Calculated properties

r²SCAN gives Ag2CuPtO4 [P2/m] (T = 300 K) a phononic part of the thermal conductivity of 4.2 W/m-K, a κ_lat without phonon-isotope scattering of 4.3 W/m-K, a lattice thermal conductivity at a grain size of 100 nm of 3.8 W/m-K, a lattice thermal diffusivity (D_lat) of 1.7 mm²/s, a CV/V of 2.51 MJ/(m³ K) and a mode-heat-capacity-weighted average anharmonic linewidth as a percentage of frequency of 5.3.
r2SCAN with spin–orbit coupling predicts that holes in PbF2 [Fm-3m] has a thermopower S with 1e+18 carriers/cm³ at 900 K of 930 μV K⁻¹, a thermopower S with 1e+19 carriers/cm³ at 900 K of 732 μV K⁻¹, a thermopower S with 1e+20 carriers/cm³ at 900 K of 533 μV K⁻¹ and a thermopower S with 1e+21 carriers/cm³ at 900 K of 333 μV K⁻¹.
r2SCAN+rVV10 gives Mg4MnSe5 [I-4] (at 300 K) a cubic-to-harmonic force ratio in percent at classical thermal displacements of 22, a % of heat-carrying phonon scattering from 4ph processes of 16 and a Wigner coherence term as a percentage of total κL of 1.
r²SCAN predicts that Sr2InGaO5 [Cmc2_1] has an electron–LO-phonon coupling constant αe of 1.62, a polaronic binding energy of a conduction electron of 98 meV, an electron-polaron mass m_pol of 0.44 m_0, a hole polaron coupling constant (Froehlich alpha) of 5.28, a hole polaron binding energy of 343 meV and an effective LO phonon energy ħω_LO of 59 meV.
r²SCAN predicts that SrCu(SeO3)2 [C2/c] (T = 600 K) has a median speed of heat-carrying phonons along the highest-κ direction of 1.7 km/s and a median phonon scattering time for heat-carrying modes in the direction of best heat conduction of 2.0 ps.
HSE06 with spin–orbit coupling gives electrons in CsCu2Cl3 [Cmcm] a thermopower S with 1e+18 carriers/cm³ at 300 K of -375 μV K⁻¹, a thermopower S with 1e+19 carriers/cm³ at 300 K of -187 μV K⁻¹ and a thermopower S with 1e+20 carriers/cm³ at 300 K of -55 μV K⁻¹.
r²SCAN gives TiNi2Cu [Pmmn] an electrical resistivity along the a axis at 300 K of 10 micro-ohm cm, a b-axis resistivity at 300 K of 12 micro-ohm cm and a resistivity ρc at T = 300 K of 28 micro-ohm cm.
r²SCAN gives BaMg3TiN4 [Cm] a one-dimensional rms displacement of Ba atoms at 0 K of 0.037 angstrom, a one-dimensional rms displacement of Mg atoms at 0 K of 0.050 angstrom, a one-dimensional rms displacement of Ti atoms at 0 K of 0.037 angstrom and a one-dimensional rms displacement of N atoms at 0 K of 0.056 angstrom.